crystal  symmetry  system  functional  remark  result
C9H6O7Sr  P-1  holes  r²SCAN+SOC  The holes are so heavy that they may hop rather than move in bands, which the calculation assumes  thermopower at 300 K for a doping level of 1e+18 cm⁻³ 686 uV/K; thermopower at 300 K for a doping level of 1e+19 cm⁻³ 487 uV/K; thermopower at 300 K for a doping level of 1e+20 cm⁻³ 291 uV/K; thermopower at 300 K for a doping level of 1e+21 cm⁻³ 107 uV/K
InAg₂BS₄  I4̄  valence-band holes  HSE06+SOC  -  thermopower at 300 K for a doping level of 1e+18 cm⁻³ 587 uV/K; thermopower at 300 K for a doping level of 1e+19 cm⁻³ 390 uV/K; thermopower at 300 K for a doping level of 1e+20 cm⁻³ 206 uV/K; thermopower at 300 K for a doping level of 1e+21 cm⁻³ 84 uV/K
Zn2PtO4  P4322  electrons  HSE06+SOC  -  thermopower at 300 K for a doping level of 1e+18 cm⁻³ -564 uV/K; thermopower at 300 K for a doping level of 1e+19 cm⁻³ -367 uV/K; thermopower at 300 K for a doping level of 1e+20 cm⁻³ -181 uV/K; thermopower at 300 K for a doping level of 1e+21 cm⁻³ -49 uV/K
AgYBaSe₃  Cmcm  mobile electrons  r²SCAN+SOC  -  thermopower at 300 K for a doping level of 1e+18 cm⁻³ -457 uV/K; thermopower at 300 K for a doping level of 1e+19 cm⁻³ -263 uV/K; thermopower at 300 K for a doping level of 1e+20 cm⁻³ -100 uV/K; thermopower at 300 K for a doping level of 1e+21 cm⁻³ -27 uV/K
ordered MgSn₀.₅Si₀.₅As₂  I4̄  mobile electrons  HSE06+SOC  -  thermopower at 300 K for a doping level of 1e+18 cm⁻³ -277 uV/K; thermopower at 300 K for a doping level of 1e+19 cm⁻³ -138 uV/K; thermopower at 300 K for a doping level of 1e+20 cm⁻³ -105 uV/K; thermopower at 300 K for a doping level of 1e+21 cm⁻³ -47 uV/K
TiZr₂Ba₃O₉  P3̄m1  valence-band holes  r²SCAN+SOC  -  thermopower at 300 K for a doping level of 1e+18 cm⁻³ 742 uV/K; thermopower at 300 K for a doping level of 1e+19 cm⁻³ 544 uV/K; thermopower at 300 K for a doping level of 1e+20 cm⁻³ 347 uV/K; thermopower at 300 K for a doping level of 1e+21 cm⁻³ 161 uV/K
tetragonal lithium indium oxide  -  valence-band holes  HSE06+SOC  -  thermopower at 300 K for a doping level of 1e+18 cm⁻³ 669 uV/K; thermopower at 300 K for a doping level of 1e+19 cm⁻³ 470 uV/K; thermopower at 300 K for a doping level of 1e+20 cm⁻³ 273 uV/K; thermopower at 300 K for a doping level of 1e+21 cm⁻³ 87 uV/K
CuGaI4  I-4  holes  HSE06+SOC  -  thermopower at 300 K for a doping level of 1e+18 cm⁻³ 530 uV/K; thermopower at 300 K for a doping level of 1e+19 cm⁻³ 337 uV/K; thermopower at 300 K for a doping level of 1e+20 cm⁻³ 168 uV/K; thermopower at 300 K for a doping level of 1e+21 cm⁻³ 51 uV/K
B8O  Cm  holes  r²SCAN+SOC  -  thermopower at 300 K for a doping level of 1e+18 cm⁻³ 424 uV/K; thermopower at 300 K for a doping level of 1e+19 cm⁻³ 232 uV/K; thermopower at 300 K for a doping level of 1e+20 cm⁻³ 82 uV/K; thermopower at 300 K for a doping level of 1e+21 cm⁻³ 80 uV/K
AgPdRhO4  Imma  holes  r²SCAN+SOC  The undoped crystal's own electrons and holes change the coefficient by 10 μV/K or more up to 10¹⁸ per cm³ at 300 K, up to 10²⁰ at 600 K and up to 10²¹ at 900 K, and the second set's often at heavier doping and lower temperature too. Those values, of which some even have their sign reversed, hang on the gap, and on giving electrons and holes the same relaxation time. r2SCAN usually makes a gap too narrow. HSE06 gives these bands a gap of 1.21 eV  thermopower at 300 K for a doping level of 1e+18 cm⁻³ 350 uV/K; thermopower at 300 K for a doping level of 1e+19 cm⁻³ 469 uV/K; thermopower at 300 K for a doping level of 1e+20 cm⁻³ 279 uV/K; thermopower at 300 K for a doping level of 1e+21 cm⁻³ 114 uV/K
SnMgTm  I4/mmm  valence-band holes  HSE  -  thermopower at 300 K for a doping level of 1e+18 cm⁻³ 1 uV/K; thermopower at 300 K for a doping level of 1e+19 cm⁻³ 1 uV/K; thermopower at 300 K for a doping level of 1e+20 cm⁻³ 1 uV/K; thermopower at 300 K for a doping level of 1e+21 cm⁻³ 0 uV/K
C₂H₉NO₆P₂  P1̄  mobile electrons  HSE06+SOC  -  thermopower at 300 K for a doping level of 1e+18 cm⁻³ -459 uV/K; thermopower at 300 K for a doping level of 1e+19 cm⁻³ -265 uV/K; thermopower at 300 K for a doping level of 1e+20 cm⁻³ -101 uV/K; thermopower at 300 K for a doping level of 1e+21 cm⁻³ -21 uV/K
Ba₂Ge₅N₈  Pmn2₁  mobile electrons  HSE06+SOC  -  thermopower at 300 K for a doping level of 1e+18 cm⁻³ -336 uV/K; thermopower at 300 K for a doping level of 1e+19 cm⁻³ -154 uV/K; thermopower at 300 K for a doping level of 1e+20 cm⁻³ -43 uV/K
C₆H₃Li₂N₃O₇  P2₁  mobile electrons  HSE06+SOC  -  thermopower at 300 K for a doping level of 1e+18 cm⁻³ -677 uV/K; thermopower at 300 K for a doping level of 1e+19 cm⁻³ -479 uV/K; thermopower at 300 K for a doping level of 1e+20 cm⁻³ -282 uV/K; thermopower at 300 K for a doping level of 1e+21 cm⁻³ -100 uV/K
barite-type barium chromate  -  mobile electrons  HSE06+SOC  The electrons are so heavy that they may hop rather than move in bands, which the calculation assumes  thermopower at 300 K for a doping level of 1e+18 cm⁻³ -793 uV/K; thermopower at 300 K for a doping level of 1e+19 cm⁻³ -594 uV/K; thermopower at 300 K for a doping level of 1e+20 cm⁻³ -397 uV/K; thermopower at 300 K for a doping level of 1e+21 cm⁻³ -206 uV/K
In₃SiF₇  Cm  valence-band holes  HSE06+SOC  -  thermopower at 300 K for a doping level of 1e+18 cm⁻³ 639 uV/K; thermopower at 300 K for a doping level of 1e+19 cm⁻³ 441 uV/K; thermopower at 300 K for a doping level of 1e+20 cm⁻³ 243 uV/K; thermopower at 300 K for a doping level of 1e+21 cm⁻³ 63 uV/K
CsTbS2  R-3m  electrons  HSE  -  thermopower at 300 K for a doping level of 1e+18 cm⁻³ -510 uV/K; thermopower at 300 K for a doping level of 1e+19 cm⁻³ -314 uV/K; thermopower at 300 K for a doping level of 1e+20 cm⁻³ -136 uV/K; thermopower at 300 K for a doping level of 1e+21 cm⁻³ -35 uV/K
mercury(II) molybdate (HgMoO₄)  C2/c  mobile electrons  HSE06+SOC  -  thermopower at 300 K for a doping level of 1e+18 cm⁻³ -595 uV/K; thermopower at 300 K for a doping level of 1e+19 cm⁻³ -398 uV/K; thermopower at 300 K for a doping level of 1e+20 cm⁻³ -214 uV/K; thermopower at 300 K for a doping level of 1e+21 cm⁻³ -99 uV/K
CaTe2O5  P21/c  electrons  HSE06+SOC  -  thermopower at 300 K for a doping level of 1e+18 cm⁻³ -493 uV/K; thermopower at 300 K for a doping level of 1e+19 cm⁻³ -297 uV/K; thermopower at 300 K for a doping level of 1e+20 cm⁻³ -124 uV/K; thermopower at 300 K for a doping level of 1e+21 cm⁻³ -36 uV/K
RhBiS  P2₁3  mobile electrons  HSE06+SOC  -  thermopower at 300 K for a doping level of 1e+18 cm⁻³ -658 uV/K; thermopower at 300 K for a doping level of 1e+19 cm⁻³ -460 uV/K; thermopower at 300 K for a doping level of 1e+20 cm⁻³ -264 uV/K; thermopower at 300 K for a doping level of 1e+21 cm⁻³ -90 uV/K
Al₂MgTe₃Se  P1  valence-band holes  HSE06+SOC  -  thermopower at 300 K for a doping level of 1e+18 cm⁻³ 507 uV/K; thermopower at 300 K for a doping level of 1e+19 cm⁻³ 314 uV/K; thermopower at 300 K for a doping level of 1e+20 cm⁻³ 160 uV/K; thermopower at 300 K for a doping level of 1e+21 cm⁻³ 77 uV/K
BaSbO₄B  Pnma  valence-band holes  r²SCAN+SOC  -  thermopower at 300 K for a doping level of 1e+18 cm⁻³ 750 uV/K; thermopower at 300 K for a doping level of 1e+19 cm⁻³ 552 uV/K; thermopower at 300 K for a doping level of 1e+20 cm⁻³ 353 uV/K; thermopower at 300 K for a doping level of 1e+21 cm⁻³ 151 uV/K
Sn₃BaTe₄  Cmmm  mobile electrons  HSE06+SOC  -  thermopower at 300 K for a doping level of 1e+18 cm⁻³ -231 uV/K; thermopower at 300 K for a doping level of 1e+19 cm⁻³ -109 uV/K; thermopower at 300 K for a doping level of 1e+20 cm⁻³ -60 uV/K
TaPbF₇  P2₁/m  mobile electrons  r²SCAN+SOC  -  thermopower at 300 K for a doping level of 1e+18 cm⁻³ -622 uV/K; thermopower at 300 K for a doping level of 1e+19 cm⁻³ -425 uV/K; thermopower at 300 K for a doping level of 1e+20 cm⁻³ -233 uV/K; thermopower at 300 K for a doping level of 1e+21 cm⁻³ -78 uV/K
Cd2SeS  P3m1  electrons  HSE06+SOC  -  thermopower at 300 K for a doping level of 1e+18 cm⁻³ -249 uV/K; thermopower at 300 K for a doping level of 1e+19 cm⁻³ -91 uV/K; thermopower at 300 K for a doping level of 1e+20 cm⁻³ -24 uV/K
La₂B₄O₉  P1̄  valence-band holes  r²SCAN+SOC  The holes are so heavy that they may hop rather than move in bands, which the calculation assumes  thermopower at 300 K for a doping level of 1e+18 cm⁻³ 738 uV/K; thermopower at 300 K for a doping level of 1e+19 cm⁻³ 540 uV/K; thermopower at 300 K for a doping level of 1e+20 cm⁻³ 341 uV/K; thermopower at 300 K for a doping level of 1e+21 cm⁻³ 136 uV/K
ReTeS  F4̄3m  mobile electrons  HSE06+SOC  -  thermopower at 300 K for a doping level of 1e+18 cm⁻³ -485 uV/K; thermopower at 300 K for a doping level of 1e+19 cm⁻³ -289 uV/K; thermopower at 300 K for a doping level of 1e+20 cm⁻³ -118 uV/K; thermopower at 300 K for a doping level of 1e+21 cm⁻³ -49 uV/K
langasite-type Ga₂Ba₃Ge₄O₁₄  -  valence-band holes  HSE06+SOC  The holes are so heavy that they may hop rather than move in bands, which the calculation assumes  thermopower at 300 K for a doping level of 1e+18 cm⁻³ 738 uV/K; thermopower at 300 K for a doping level of 1e+19 cm⁻³ 540 uV/K; thermopower at 300 K for a doping level of 1e+20 cm⁻³ 344 uV/K; thermopower at 300 K for a doping level of 1e+21 cm⁻³ 159 uV/K
Pb₂SeO₄F₂  C2/c  valence-band holes  HSE06+SOC  -  thermopower at 300 K for a doping level of 1e+18 cm⁻³ 593 uV/K; thermopower at 300 K for a doping level of 1e+19 cm⁻³ 395 uV/K; thermopower at 300 K for a doping level of 1e+20 cm⁻³ 197 uV/K; thermopower at 300 K for a doping level of 1e+21 cm⁻³ 39 uV/K
sodium iodate (NaIO₃)  Pnma  mobile electrons  r²SCAN+SOC  -  thermopower at 300 K for a doping level of 1e+18 cm⁻³ -606 uV/K; thermopower at 300 K for a doping level of 1e+19 cm⁻³ -409 uV/K; thermopower at 300 K for a doping level of 1e+20 cm⁻³ -217 uV/K; thermopower at 300 K for a doping level of 1e+21 cm⁻³ -70 uV/K
RhTaSi  Pnma  valence-band holes  HSE06+SOC  -  thermopower at 300 K for a doping level of 1e+18 cm⁻³ 9 uV/K; thermopower at 300 K for a doping level of 1e+19 cm⁻³ 9 uV/K; thermopower at 300 K for a doping level of 1e+20 cm⁻³ 10 uV/K; thermopower at 300 K for a doping level of 1e+21 cm⁻³ 8 uV/K
bismuth telluride (Bi₂Te₃)  R3m  mobile electrons  HSE06+SOC  -  thermopower at 300 K for a doping level of 1e+18 cm⁻³ -386 uV/K; thermopower at 300 K for a doping level of 1e+19 cm⁻³ -212 uV/K; thermopower at 300 K for a doping level of 1e+20 cm⁻³ -56 uV/K